Calculated properties

At the harmonic transition-state theory on rev-vdW-DF2 level, the reaction Ru(acac)* + H* → Ru* + Hacac* on Ru(10-15) (Hacac: acetylacetone (enol), acac: acetylacetonate) (remark: this method missed its lab check on barriers; the saddle is only one stage's, and another may be higher; DFT didn't follow the whole path) shows a 200 °C forward rate constant per site at unit coverages, log10(k/s⁻¹) of -4.4, a 300 °C forward rate constant per site at unit coverages, log10(k/s⁻¹) of -1.3, a 400 °C forward rate constant per site at unit coverages, log10(k/s⁻¹) of 0.9 and a log10 of the backward rate constant in site⁻¹ s⁻¹ at 300 °C and unit coverages of 4.6.
At the harmonic transition-state theory on optB88-vdW//rev-vdW-DF2 level, the reaction Co(Me-amd)* → Co(CH3NC(CH3)NCH2)* + H* on Co(0001) (Me-amd: N,N'-dimethylacetamidinate) (remark: the same calculation in rev-vdW-DF2 missed its lab check on barriers) shows a log10 of the forward rate coefficient in s⁻¹ at 200 °C of 7.6, a log10 of the forward rate coefficient in s⁻¹ at 300 °C of 8.6, a log10 of the forward rate coefficient in s⁻¹ at 400 °C of 9.3 and a log10 of the backward rate constant in site⁻¹ s⁻¹ at 300 °C and unit coverages of 4.6.
According to harmonic transition-state theory on optB88-vdW//rev-vdW-DF2, the surface reaction SiCl₃N(CH₃)₂_ads → N(CH₃)₂_ads + SiCl₃_ads on tetragonal WSi₂(112), Si termination (remark: the same calculation in rev-vdW-DF2 missed its lab check on barriers; only an estimate, as no saddle converged) has a log10 of the forward rate coefficient in s⁻¹ at 200 °C of 0.2, a log10 of the forward rate coefficient in s⁻¹ at 300 °C of 2.5, a log10 of the forward rate coefficient in s⁻¹ at 400 °C of 4.1, a log10 of the backward rate constant in site⁻¹ s⁻¹ at 300 °C and unit coverages of -7.8 and a log10 of the reactive sticking coefficient at 300 °C of -7.4.
At the harmonic transition-state theory on RPBE//rev-vdW-DF2 level, Al(C₂H₅)_ads + H_ads → Al_ads + C₂H₆_ads on aluminum-terminated Al₃Ti(110) shows a 200 °C forward rate constant per site at unit coverages, log10(k/s⁻¹) of -5.0, a 300 °C forward rate constant per site at unit coverages, log10(k/s⁻¹) of -1.8, a 400 °C forward rate constant per site at unit coverages, log10(k/s⁻¹) of 0.4 and a log10 of the backward rate constant in site⁻¹ s⁻¹ at 300 °C and unit coverages of -4.6.
According to harmonic transition-state theory on rev-vdW-DF2, Ti(CH₃)Cl dissociation into TiCl and CH₃ on the Al-terminated (110) surface of γ-TiAl (remark: this method missed its lab check on barriers) has a log10 of the forward rate coefficient in s⁻¹ at 200 °C of 2.2, a log10 of the forward rate coefficient in s⁻¹ at 300 °C of 4.3, a log10 of the forward rate coefficient in s⁻¹ at 400 °C of 5.7 and a log10 of the backward rate constant in site⁻¹ s⁻¹ at 300 °C and unit coverages of 9.3.
According to harmonic transition-state theory on rev-vdW-DF2, MoO₂(NH₃)Cl₂* dissociation to MoO₂(NH₃)Cl* and Cl* on the Mo/N termination of β-Mo₂N(001) (remark: this method missed its lab check on barriers) has a log10 of the forward rate coefficient in s⁻¹ at 200 °C of 9.2, a log10 of the forward rate coefficient in s⁻¹ at 300 °C of 9.9, a log10 of the forward rate coefficient in s⁻¹ at 400 °C of 10.4 and a log10 of the backward rate constant in site⁻¹ s⁻¹ at 300 °C and unit coverages of 11.3.
According to harmonic transition-state theory on rev-vdW-DF2, SiH₃F(a) → SiH₃(a) + F(a) on CoSi(100)-Co/Si (remark: this method missed its lab check on barriers; the saddle has no imaginary mode on a rigid slab; it probably has a faster way to split) has a log10 of the forward rate coefficient in s⁻¹ at 200 °C of 9.1, a log10 of the forward rate coefficient in s⁻¹ at 300 °C of 9.6, a log10 of the forward rate coefficient in s⁻¹ at 400 °C of 9.9, a log10 of the backward rate constant in site⁻¹ s⁻¹ at 300 °C and unit coverages of 9.3 and a log10 of the reactive sticking coefficient at 300 °C of 0.0.
At the harmonic transition-state theory on r²SCAN+rVV10//rev-vdW-DF2 level, CH₃NC* → CH₂NC* + H* on W(110) (remark: the same calculation in rev-vdW-DF2 missed its lab check on barriers) shows a log10 of the forward rate coefficient in s⁻¹ at 200 °C of 3.5, a log10 of the forward rate coefficient in s⁻¹ at 300 °C of 5.0, a log10 of the forward rate coefficient in s⁻¹ at 400 °C of 6.1 and a log10 of the backward rate constant in site⁻¹ s⁻¹ at 300 °C and unit coverages of 4.2.
According to harmonic transition-state theory on RPBE//rev-vdW-DF2, the reaction Hf(N(CH3)2)3(NH2)* → Hf(N(CH3)2)2(NH2)* + N(CH3)2* on Hf/N-terminated HfN(100) has a log10 of the forward rate coefficient in s⁻¹ at 200 °C of 2.5, a log10 of the forward rate coefficient in s⁻¹ at 300 °C of 4.4 and a log10 of the forward rate coefficient in s⁻¹ at 400 °C of 5.8.
At the harmonic transition-state theory on r²SCAN+rVV10//rev-vdW-DF2 level, the reaction RhCp(CO)2* → Rh(CO)2* + (Cp)* on Si-terminated MnP-type RhSi(011) (axes b < a < c) (remark: the same calculation in rev-vdW-DF2 missed its lab check on barriers; the saddle is mainly another motion than the bond's breaking) shows a log10 of the forward rate coefficient in s⁻¹ at 200 °C of 8.7, a log10 of the forward rate coefficient in s⁻¹ at 300 °C of 9.3, a log10 of the forward rate coefficient in s⁻¹ at 400 °C of 9.7, a log10 of the backward rate constant in site⁻¹ s⁻¹ at 300 °C and unit coverages of -0.3 and a log10 of the reactive sticking coefficient at 300 °C of 0.0.
According to harmonic transition-state theory on rev-vdW-DF2, splitting of CHNC* into co-products CH* and CN* on the (111) face of iridium (remark: this method missed its lab check on barriers) has a log10 of the forward rate coefficient in s⁻¹ at 200 °C of 5.3, a log10 of the forward rate coefficient in s⁻¹ at 300 °C of 6.7, a log10 of the forward rate coefficient in s⁻¹ at 400 °C of 7.6 and a log10 of the backward rate constant in site⁻¹ s⁻¹ at 300 °C and unit coverages of 0.2.
At the harmonic transition-state theory on rev-vdW-DF2 level, the reaction Mo(PhEt)2* + O* → Mo(cyclo[C(CHCH3)CHCHCHCHCH])(PhEt)* + OH* on Mo(321) (PhEt: ethylbenzene) (remark: this method missed its lab check on barriers; the barrier may be too low, as DFT didn't follow the whole path) shows a 200 °C forward rate constant per site at unit coverages, log10(k/s⁻¹) of -1.0, a 300 °C forward rate constant per site at unit coverages, log10(k/s⁻¹) of 1.3 and a 400 °C forward rate constant per site at unit coverages, log10(k/s⁻¹) of 3.0.